First-principles data

Si: silicon with 2 B added and 3 Si removed, in charge state −1, structure 745c97; PBEsol; energy relative to the initial configuration: -0.31 eV
HfO2: monoclinic HfO2 with 1 F, 3 O and 1 Si added, and 1 Hf removed, in charge state −1, structure a2db5b; PBEsol; energy relative to the initial configuration: -1.61 eV